DFT results

PBEsol predicts that the band of the bend of OH bonded to Si (mixed with the Si-O stretch of OH bonded to Si; one mode per cell) at the reacting site after the step O-HfCl3* + H2S → O-HfCl2(SH)* + HCl (earlier: HfCl4 binds at O-H and loses Cl as HCl) on hydroxylated α-cristobalite SiO₂(101) (single silanols, 4.9 OH/nm²) (supercell cross-section 1.6 nm²) (remark: not checked against measurements; the product may have lower forms) has an integrated IR absorption intensity per cell, polarised along the surface normal of 23 km/mol.